Q: What does RPBE//r²SCAN+rVV10 give for F adsorbed on clean AlN(10-10), coverage 8.6 nm⁻² (0.93 nm² surface cell) (remark: a rebuilt layer, which a real surface needn't reach)?
A: The shift of the vacuum level from the unmodified surface (against the potential deep in the slab) is 3.20 eV.

Task: estimate the RPBE//r²SCAN+rVV10 result for tetragonal SrTiO$_{3}$(001) with a SrO top layer, initially bare, after 9.9 HF per nm² are adsorbed (1.21 nm² surface cell) (remark: a rebuilt layer, which a real surface needn't reach).
Answer: shift of the vacuum level from the unmodified surface (against the potential deep in the slab) 2.42 eV

Q: What does r²SCAN+rVV10 give for initially bare α-Al2O3(1-102), after replacing 0.8 O per nm² by 2 F each (1.22 nm² cell)?
A: The shift of the vacuum level from the unmodified surface (against the potential deep in the slab) is 0.55 eV.

Q: What does rev-vdW-DF2//r²SCAN+rVV10 give for Ge(100)-(2×1) whose dimer atoms each bear one Cl, after 6.3 O per nm² have adsorbed (1.28 nm² surface cell) (remark: a rebuilt layer, which a real surface needn't reach; r2SCAN+rVV10 missed its lab check on level shifts)?
A: The shift of the vacuum level from the unmodified surface (against the potential deep in the slab) is 0.00 eV.